DFT results

Task: estimate the r²SCAN on HSE06 geometries result for the point defect Ni_Si in 4H-SiC (4H polytype, charge -2, spin 1, on the hexagonal site of Si, about C3v symmetry, nucleus: C with 4 Si at 1.87 to 1.91 Å, 4.74 Å from the atom with the most spin, mean of 3 alike) (remark: in a test radical the isotropic part was over 25% off the all-electron value).
Answer: carbon-13 contact hyperfine coupling 0.91 MHz and ¹³C anisotropic hyperfine parameter b (A∥ = a + 2b) 0.29 MHz

Q: What does HSE give for the point defect F_C in C (space group #227) (charge 0, spin 3/2, about C3v symmetry, nucleus: C with 4 C at 1.54 to 1.55 Å, 2.53 Å from the atom with the most spin, mean of 3 alike) (remark: a state with opposed spins is lower; not HSE06's ground state)?
A: The carbon-13 contact hyperfine coupling is 4.95 MHz, the ¹³C anisotropic hyperfine parameter b (A∥ = a + 2b) is -0.41 MHz, the Voronoi atomic spin population ρ is 0.018 electrons, the s-orbital spin population in the atom's PAW sphere is 0.002 electrons and the integrated p spin density inside the atomic PAW sphere is 0.011 electrons.